1. Zn2SnO4 (P4122):Ge_Zn 6.25%, 1.5×10²¹ cm⁻³, periodically repeated neutral dopants, site with 4 O neighbors and point symmetry 2, r2SCAN lattice constants of the pristine host, no SOC: LAK on r2SCAN geometries (remark: not checked against measurements; another form is close in energy, and other methods may prefer it; one dopant per cell can't show mixed charge states) number of free carriers per dopant in the host's bands 0.00
2. Zn2SnO4 (P4122) with Hf on 12.5% of the Sn sites (1.5×10²¹ cm⁻³), periodic array of neutral dopants, at the undoped r2SCAN lattice, no spin-orbit coupling: HSE06 on r2SCAN geometries (remark: not checked against measurements) number of free carriers per dopant in the host's bands 0.00, calculated band gap of the undoped host 3.226 eV, calculated gap between the doped cell's filled and empty bands (at the sampled k-points) 3.358 eV